RPBE on rescaled r²SCAN geometries predicts that a freestanding 0.55-nm-diameter nanowire oriented along the [100] direction of trimolybdenum silicide (Mo3Si) (Pm-3n) (8 atoms per repeat, as Mo6Si2) has a Fermi-level DOS per atom of 0.586 states/(eV atom).
r²SCAN ΔSCF on r²SCAN+rVV10 geometries predicts that a surface Ru atom (bonded to H, 6 Al and 4 Ru; level with the adsorbate-free surface's top heavy atom; one of 2 alike) beside intact adsorbed Zr(NMe2)4 on clean RuAl(110) slab (coverage 1.00 per nm²) (remark: its lab check passed, but had no case like this; its calibration, in a metal, may not carry over) has an EB(Ru 3d5/2) (EF = 0, calibrated to one experimental line) of 278.55 eV.
rev-vdW-DF2//r²SCAN+rVV10 predicts that the reaction C (second layer) + Si (top layer) → C (top layer) + Si (second layer) (direct exchange between the top two layers; the two bonded atoms swap places directly, with no adatom or vacancy to help) on Cl-covered Si(001)-2×1, strained by −1.5% in its plane (2.29 nm² cell) (remark: not checked against measurements) has a barrier height of 3.23 eV and an Eb,rev from an intermediate state of 1.99 eV.
LAK on r²SCAN geometries predicts that InP (F-43m) at a substitutional Si doping level of 6.1×10²⁰ cm⁻³ (In-site dopant fraction x = 3.12%) (periodic array of neutral dopants, at the undoped r2SCAN+rVV10 lattice, no spin-orbit coupling) (remark: not checked against measurements) has a calculated undoped band-gap energy Eg0 of 1.599 eV.
transition-state theory on HSE06-D3(BJ)//r²SCAN+rVV10 predicts that the reaction RuEt(CO)2* + H2 → RuH(CO)2* + C2H6 on methylated amorphous SiO2 (a model of SiOCH), with 2.8 Si-CH3 and 1.4 OH per nm², carrying the product of O-H* + RuCpEt(CO)2 → O-RuEt(CO)2* + CpH (1.45 nm² cell, gas at 10 Pa) (remark: not checked against measurements; one patch of a glass that a learned potential made; the slab may have a lower form) has a log10 of the rate constant of the reverse reaction in s⁻¹ at 250 °C of 2.5 and a log10 of the fraction of impinging molecules that react at 250 °C of -3.9.
ωB97M-V//ωB97X-D3(BJ) gives the gas-phase dissociative ionization e⁻ + FeCpMe(CO) → FeCp(CO) + CH3⁺ + 2 e⁻ (remark: not checked against measurements) a 0 K thermochemical limit for the reaction of 11.62 eV.
r2SCAN predicts that wz-GaN:Mg,Ti with 4.17% Mg and 4.17% Ti as percentages of all cation sites (stress-free, one quasi-random Ga44Mg2Ti2N48 cell) (remark: the same calculation in r2SCAN+rVV10 missed its lab check) has a high-frequency dielectric constant perpendicular to the c axis of 5.47 and an ion-clamped dielectric constant parallel to c of 5.65.
LAK gives PdAsSe (P213) (r2SCAN structure) an average Fermi velocity of 4.19 ×10⁵ m/s.
RPBE//rev-vdW-DF2 predicts that Ru(10-15) with adsorbed NHNH (remark: the same calculation in rev-vdW-DF2 missed its lab check) has a surface binding energy of the adsorbate, Eb (negative if bound) of -2.08 eV and a formation energy referenced to gas-phase NH3 and H2 of 1.17 eV.
transition-state theory on r²SCAN+rVV10 gives SiH2I2 adsorbed on clean copper (111) surface (0.88 nm² cell, gas at 10 Pa) (remark: the adsorbed molecule has a nearly broken bond) a log10 of the equilibrium fractional coverage by the intact molecule at 250 °C, ignoring reactions of 0.0.
RPBE//r²SCAN+rVV10 gives the etch step *MoOF2 + *F → MoOF3(g) (the Mo is an adatom, and takes F from the terrace) on F-covered Mo(110) (3.6 F atoms per nm² on the terrace) (1.12 nm² cell) (remark: not checked against measurements; the open-shell product is less sure) an energy change of reaction through to fully separated products of 2.66 eV and a desorption energy of the gaseous product from its lowest adsorbed form found of 2.56 eV.
harmonic transition-state theory on RPBE//rev-vdW-DF2 predicts that decomposition of surface-bound cyclo[CH(SiH)CHCHCHCH] to surface cyclopentadienyl and surface SiH on CoSi2(111) terminated by Si (remark: the barrier may be too low, as DFT didn't follow the whole path) has a log10 k_fwd (s⁻¹) at 200 °C of -0.7, a log10 k_fwd (s⁻¹) at 300 °C of 1.4, a log10 k_fwd (s⁻¹) at 400 °C of 3.0 and a lg(k_rev/s⁻¹) at 300 °C, site-normalised, unit coverages of 2.6.